Simulation summary

PET-OMat-S (machine-learned potential) gives ordered Cd0.5Zn0.5S0.75Se0.25 (#156) (+3.6% strain applied along the [1-100] axis) a strain-induced change in total energy of 5.428 meV per atom and a uniaxial stress (tension positive) of 2.001 GPa.
PBEsol gives InAuSb2 (#156) (remark: without LO-TO splitting) a highest Γ-point phonon frequency of 172 cm^-1.
LDA gives HfZrO4 (P-4m2) (+1.6% biaxial strain in the (001) plane, other dimensions held) a strain-induced change in total energy of 10.83 meV per atom and a mean in-plane normal stress in the tension-positive convention of 9.849 GPa.
r2SCAN gives LiLu2Pt (#225) (constrained to the LiSc2Pt lattice) a mean nearest-neighbor separation of 2.852 Å and an avg. NN distance at the Lu site (8 neighbors) of 2.852 Å.